[PBEsol] perovskite CaTiO3 with 6 Hf for Ti in 8 formula units, one quasi-random cell, stress-free, space group P1, pseudocubic axes a ≤ b ≤ c (remark: the same calculation in r2SCAN+rVV10 missed its lab check; the cell is polar, so this may be a frozen ferroelectric's response): frequency of the a-polarised soft phonon = 87 cm-1, soft-mode frequency along the b axis = 180 cm-1, frequency of the c-polarised soft phonon = 192 cm-1, ratio of the soft-mode dielectric strength to the ionic permittivity along a = 0.29, proportion of the ionic dielectric response along b arising from the soft phonon = 0.11, soft-mode share of the c-axis lattice permittivity = 0.07